Computed values

We ran HISS on the F-decorated Si dangling-bond defect (two Si-Si back bonds, one Si-O back bond) close to the Si(001)-HfSiO4 interface (depth 0.7 Å in the Si, upper (001) face against HfSiO4, interface 1) (remark: one site in one model; shallow levels aren't counted; a lower structure may be missing) and found that its most stable charge state over the full Si bandgap is 0.00 e. When a Si dangling bond (backed by three Si, a model of the Pb1 centre) with Sb in place of the Si near the interface of Si(001) surface covered with Si4O5N2 (Si side of interface 2, d = 1.1 Å) is calculated with TASK (remark: one site in one model; shallow levels aren't counted), the most stable charge state over the full Si bandgap is 0.00 e.